reaction Ni(iPr-amd)2* → Ni(CH3CH(CH2)NC(CH3)NCH(CH3)CH3)(iPr-amd)* + H* on Al/Ni-terminated NiAl(110) precovered with 21.9 Ni per nm², 1.64 nm² cell, iPr-amd: N,N'-diisopropylacetamidinate
functional: r2SCAN+rVV10//rev-vdW-DF2
remark: the same calculation in rev-vdW-DF2 missed its lab check on clean surfaces' barriers; may include the slab's own magnetism; the barrier may be far too high, as the path may not begin at the reactant's lowest pose; the surface itself rearranges; the program warned about an electronic state
activation barrier from the adsorbed reactant: 1.49 eV

lanthanum- and antimony-doped TiO₂ anatase (1 La and 1 Sb in place of titanium in 16 formula units), lowest-energy arrangement found, σ = 0, space group Pm, anatase reference axes with a ≤ b, monodomain at 0 K, constant strain
functional: DFT (LDA)
remark: the same calculation in r2SCAN+rVV10 missed its lab check; a very soft mode makes the permittivity uncertain along one axis; functionals give different space groups; the cell is polar, so this may be a frozen ferroelectric's response
lowest principal static permittivity: 21.4
middle principal static permittivity: 35.7
highest principal static permittivity: 157